{"formula": "GaAlS3", "sg": "Cc", "xc": "PBE", "ρ [g/cm3]": 2.822, "average nearest-neighbor distance ⟨dNN⟩ [Å]": 2.254, "cell parameter a [Å]": 11.41, "unit-cell parameter b [Å]": 6.528, "unit-cell parameter c [Å]": 7.124, "angle between the a and c axes of the conventional cell [°]": 121.2}
{"formula": "In2AlGaO6", "sg": "P-3m1", "case": "2 + 2 superlattice", "xc": "PBEsol", "ρ [g/cm3]": 6.230, "average nearest-neighbor distance ⟨dNN⟩ [Å]": 1.964, "cell parameter a [Å]": 3.293, "unit-cell parameter c [Å]": 23.97, "mean separation ⟨d⟩ between gallium and its 5 closest neighbors [Å]": 1.930, "mean separation ⟨d⟩ between aluminum and its 5 closest neighbors [Å]": 1.891}
{"formula": "Al2NP", "sg": "P3m1", "xc": "PBE", "ρ [g/cm3]": 2.694, "average nearest-neighbor distance ⟨dNN⟩ [Å]": 2.037, "cell parameter a [Å]": 3.485, "unit-cell parameter c [Å]": 5.798, "average distance from Al to the nearest atom [Å]": 1.989}
{"formula": "NiPtFe2", "sg": "P4/mmm", "case": "(4+4) SL", "xc": "PBE", "ρ [g/cm3]": 11.91, "average nearest-neighbor distance ⟨dNN⟩ [Å]": 2.580, "cell parameter a [Å]": 2.654, "unit-cell parameter c [Å]": 28.94, "mean separation ⟨d⟩ between nickel and its 12 closest neighbors [Å]": 2.567, "mean separation ⟨d⟩ between platinum and its 12 closest neighbors [Å]": 2.680}
{"formula": "ordered Hf0.5Ti0.5O2", "sg": "Pmma", "case": "(2+2) SL", "expt.": "Hf0.5Ti0.5O2 (Pbcn): density = 7.21 g/cm³", "xc": "PBEsol", "ρ [g/cm3]": 6.369, "average nearest-neighbor distance ⟨dNN⟩ [Å]": 1.977, "cell parameter a [Å]": 3.888, "unit-cell parameter b [Å]": 3.873, "unit-cell parameter c [Å]": 10.05, "mean separation ⟨d⟩ between titanium and its 6 closest neighbors [Å]": 1.968}
{"formula": "PdPtNi2Zn4", "sg": "Pmmm", "case": "(2+2) SL", "xc": "PBE", "ρ [g/cm3]": 10.58, "average nearest-neighbor distance ⟨dNN⟩ [Å]": 2.584, "cell parameter a [Å]": 2.825, "unit-cell parameter b [Å]": 3.366, "unit-cell parameter c [Å]": 22.46, "mean separation ⟨d⟩ between palladium and its 12 closest neighbors [Å]": 2.710}
{"formula": "Hf4H7O", "sg": "P-43m", "xc": "PBE", "ρ [g/cm3]": 11.13, "average nearest-neighbor distance ⟨dNN⟩ [Å]": 2.068, "cell parameter a [Å]": 4.791, "mean separation ⟨d⟩ between hafnium and its 8 closest neighbors [Å]": 2.075}
{"formula": "HfZrCN", "sg": "P-6m2", "case": "(4+4) SL", "xc": "PBE", "ρ [g/cm3]": 9.897, "average nearest-neighbor distance ⟨dNN⟩ [Å]": 2.283, "cell parameter a [Å]": 3.228, "unit-cell parameter c [Å]": 22.00, "mean separation ⟨d⟩ between nitrogen and its 6 closest neighbors [Å]": 2.324, "mean separation ⟨d⟩ between carbon and its 6 closest neighbors [Å]": 2.309}
{"formula": "Ga6P5As", "sg": "Cm", "xc": "PBEsol", "ρ [g/cm3]": 4.380, "average nearest-neighbor distance ⟨dNN⟩ [Å]": 2.358, "cell parameter a [Å]": 6.701, "unit-cell parameter b [Å]": 11.61, "unit-cell parameter c [Å]": 6.701, "angle between the a and c axes of the conventional cell [°]": 109.5}
{"formula": "SiGeTeS3", "sg": "P1", "case": "(1+1) SL", "xc": "PBE", "ρ [g/cm3]": 3.252, "average nearest-neighbor distance ⟨dNN⟩ [Å]": 2.233, "cell parameter a [Å]": 5.805, "unit-cell parameter b [Å]": 6.058, "unit-cell parameter c [Å]": 6.204, "mean separation ⟨d⟩ between silicon and its 3 closest neighbors [Å]": 2.151}
{"formula": "Mg2CdZnSe2S2", "sg": "C2/m", "case": "(2+2) SL", "xc": "r2SCAN", "ρ [g/cm3]": 4.795, "average nearest-neighbor distance ⟨dNN⟩ [Å]": 2.608, "cell parameter a [Å]": 12.58, "unit-cell parameter b [Å]": 3.779, "unit-cell parameter c [Å]": 6.625, "angle between the a and c axes of the conventional cell [°]": 99.56}
{"formula": "YAlN2", "sg": "P3m1", "xc": "PBEsol", "ρ [g/cm3]": 4.237, "average nearest-neighbor distance ⟨dNN⟩ [Å]": 1.977, "cell parameter a [Å]": 3.463, "unit-cell parameter c [Å]": 5.431, "mean separation ⟨d⟩ between aluminum and its 4 closest neighbors [Å]": 2.006}
{"formula": "In3AlP2Sb2", "sg": "Pmm2", "xc": "PBEsol", "ρ [g/cm3]": 4.957, "average nearest-neighbor distance ⟨dNN⟩ [Å]": 2.582, "cell parameter a [Å]": 4.285, "unit-cell parameter b [Å]": 4.328, "unit-cell parameter c [Å]": 12.23, "mean separation ⟨d⟩ between phosphorus and its 2 closest neighbors [Å]": 2.517}
{"formula": "Nb2W4IrPt", "sg": "Pm", "xc": "r2SCAN", "ρ [g/cm3]": 16.87, "average nearest-neighbor distance ⟨dNN⟩ [Å]": 2.578, "cell parameter a [Å]": 5.047, "unit-cell parameter b [Å]": 5.053, "unit-cell parameter c [Å]": 5.051, "angle between the a and c axes of the conventional cell [°]": 90.36}
{"formula": "In2MgZnSi2N6", "sg": "P1", "case": "(2+2) SL", "xc": "r2SCAN", "ρ [g/cm3]": 5.323, "average nearest-neighbor distance ⟨dNN⟩ [Å]": 1.851, "cell parameter a [Å]": 5.670, "unit-cell parameter b [Å]": 5.671, "unit-cell parameter c [Å]": 10.29, "mean separation ⟨d⟩ between zinc and its 4 closest neighbors [Å]": 2.068}
{"formula": "BaAsP", "sg": "P6/mmm", "case": "(2+2) SL", "xc": "PBE", "ρ [g/cm3]": 4.971, "average nearest-neighbor distance ⟨dNN⟩ [Å]": 2.878, "cell parameter a [Å]": 4.497, "unit-cell parameter c [Å]": 18.55, "mean separation ⟨d⟩ between arsenic and its 3 closest neighbors [Å]": 2.596, "mean separation ⟨d⟩ between phosphorus and its 3 closest neighbors [Å]": 2.596}